DFT results

Ag3Co2F7 [P-1] | r2SCAN+U (remark: the magnetic order is undecided) | magnetization M 0.00 μB/atom
BeNiP [F$\bar{4}$3m] | r²SCAN | magnetization M 0.00 μB/atom
Sn$_{3}$Tl$_{2}$Te$_{10}$ [I422] | r²SCAN | magnetization M 0.00 μB/atom
MoZr$_{3}$O$_{9}$ [P$\bar{3}$] | r2SCAN+rVV10 | magnetization M 0.00 μB/atom
Mn$_{6}$YLaSi$_{5}$ [I4mm] | r²SCAN | magnetization M 0.00 μB/atom
Na3Mg2PCl4 [R-3m] | r2SCAN+rVV10 | magnetization M 0.00 μB/atom
BeCu$_{2}$Mn [Fm$\bar{3}$m] | r²SCAN | magnetization M 0.93 μB/atom
Mn$_{2}$Ca$_{3}$B$_{10}$ [P2/m] | r²SCAN | magnetization M 0.00 μB/atom
BeMg$_{2}$TeF$_{4}$ [I$\bar{4}$2d] | PBE | magnetization M 0.00 μB/atom
Lu$_{2}$CaSrO$_{5}$ [Cmcm] | r²SCAN | magnetization M 0.00 μB/atom
magnesium fluoride [P4$_{2}$/mmc] | PBE | magnetization M 0.00 μB/atom
SnRh$_{5}$Ba$_{5}$ [P$\bar{6}$m2] | r²SCAN | magnetization M 0.26 μB/atom